rev-vdW-DF2 on r2SCAN+rVV10 geometries gives isolated Re atom on a suspended pristine InSe monolayer (remark: the same calculation in r2SCAN+rVV10 missed its lab check; may not be converged; a second code binds it more weakly) a transition-state energy for penetration relative to the free atom of -0.51 eV.

rev-vdW-DF2 on r2SCAN+rVV10 geometries predicts that isolated Cu atom on a suspended pristine InSe monolayer (remark: the same calculation in r2SCAN+rVV10 missed its lab check; may not be converged) has a transition-state energy for penetration relative to the free atom of -1.13 eV.

rev-vdW-DF2 on r2SCAN+rVV10 geometries predicts that single W atom on suspended pristine single-layer h-BN, 2% biaxial tension applied (remark: the same calculation in r2SCAN+rVV10 missed its lab check; the top is a crossing of two electronic states) has a transition-state energy for penetration relative to the free atom of 3.12 eV.

r2SCAN+rVV10 gives one Ir atom on free-standing monolayer h-BN with a four-atom hole (one N and its three neighbours) whose 6 rim atoms each carry one H (remark: this method missed its lab check) a transition-state energy for penetration relative to the free atom of -0.40 eV, a formation energy of the pass-through transition state, referenced to bulk Ir of 7.18 eV and a transition-state energy of through-layer migration, adatom on the pristine layer as reference of 0.66 eV.

r2SCAN+rVV10 gives isolated In atom on defective free-standing ML 1T-PtSe2 (one V_Se, upper Se sublayer) (remark: this method missed its lab check; may not be converged; the highest hop lies on one face, not in the crossing) a transition-state energy for penetration relative to the free atom of -1.44 eV, a formation energy of the pass-through transition state, referenced to bulk In of 1.21 eV and a transition-state energy of through-layer migration, adatom on the pristine layer as reference of 0.29 eV.

HSE06-D3(BJ) on r2SCAN+rVV10 geometries predicts that a single O atom on pristine freestanding graphene (remark: r2SCAN+rVV10 missed the one such barrier measured; bonds of the sheet break open; partly strain, at r2SCAN+rVV10's lattice constant) has a transition-state energy for permeation relative to the free atom of 3.65 eV and an energy relative to ½ O2 (at the transition state for passing through) of 6.32 eV.

rev-vdW-DF2 on r2SCAN+rVV10 geometries predicts that one Nb atom on free-standing monolayer 1H-WSe2 with one Se vacancy in the upper face (remark: the same calculation in r2SCAN+rVV10 missed its lab check; the top is a crossing of two electronic states) has a transition-state energy for penetration relative to the free atom of -1.76 eV and a transition-state energy of through-layer migration, adatom on the pristine layer as reference of 0.22 eV.

r2SCAN+rVV10 gives one Sb atom on free-standing monolayer h-BN with a single B vacancy (remark: this method missed its lab check; the top is a crossing of two electronic states) a transition-state energy for penetration relative to the free atom of -1.62 eV, a formation energy of the pass-through transition state, referenced to bulk Sb of 1.17 eV and a transition-state energy of through-layer migration, adatom on the pristine layer as reference of -1.46 eV.

r2SCAN+rVV10 predicts that an Zr adatom on suspended graphene with a double vacancy in which 4 of the edge carbons are substituted by O (remark: this method missed its lab check) has a transition-state energy for penetration relative to the free atom of -3.98 eV, a formation energy of the pass-through transition state, referenced to bulk Zr of 1.98 eV and a transition-state energy of through-layer migration, adatom on the pristine layer as reference of -2.12 eV.

HSE06+rVV10 on r2SCAN+rVV10 geometries gives isolated Ta atom on a suspended pristine GaS monolayer (remark: the same calculation in r2SCAN+rVV10 missed its lab check) a transition-state energy for penetration relative to the free atom of -2.62 eV.

r2SCAN+rVV10 gives individual Fe atom on a free-standing 1H-WSe2 membrane with a defect cut from its upper face by removing one W and three Se atoms bonded to it (remark: this method missed its lab check; the top is a crossing of two electronic states) a transition-state energy for penetration relative to the free atom of -4.90 eV, a formation energy of the pass-through transition state, referenced to bulk Fe of -0.01 eV and a transition-state energy of through-layer migration, adatom on the pristine layer as reference of -3.61 eV.

HSE06+rVV10 on r2SCAN+rVV10 geometries gives Bi single atom on free-standing 1L 1T-PtSe2 with one V_Pt (remark: the same calculation in r2SCAN+rVV10 missed its lab check) a transition-state energy for penetration relative to the free atom of -0.51 eV and a transition-state energy of through-layer migration, adatom on the pristine layer as reference of 0.51 eV.

r2SCAN+rVV10 gives a single Mo atom on free-standing graphene with a double vacancy in its 555-777 reconstruction (remark: this method missed its lab check; the saddle is unconfirmed) a transition-state energy for penetration relative to the free atom of 1.33 eV, a formation energy of the pass-through transition state, referenced to bulk Mo of 7.33 eV and a transition-state energy of through-layer migration, adatom on the pristine layer as reference of 1.63 eV.

r2SCAN+rVV10 gives one Mg atom on free-standing monolayer 1T-SnS2 with one S vacancy in the upper face (remark: this method missed its lab check) a transition-state energy for penetration relative to the free atom of -1.71 eV, a formation energy of the pass-through transition state, referenced to bulk Mg of 0.10 eV and a transition-state energy of through-layer migration, adatom on the pristine layer as reference of 0.64 eV.

HSE06+rVV10 on r2SCAN+rVV10 geometries gives one Ta atom on free-standing monolayer h-BN with a single N vacancy (remark: the same calculation in r2SCAN+rVV10 missed its lab check) a transition-state energy for penetration relative to the free atom of -2.73 eV and a transition-state energy of through-layer migration, adatom on the pristine layer as reference of -2.05 eV.

rev-vdW-DF2 on r2SCAN+rVV10 geometries gives one Br atom on free-standing monolayer h-BN with a divacancy (remark: r2SCAN+rVV10 missed the one such barrier measured; bonds of the sheet break open; partly strain, at r2SCAN+rVV10's lattice constant) a transition-state energy for permeation relative to the free atom of -2.56 eV, an energy relative to ½ Br2 (at the transition state for passing through) of -1.32 eV and an energy relative to an adatom on the pristine sheet (at the transition state for passing through) of -1.97 eV.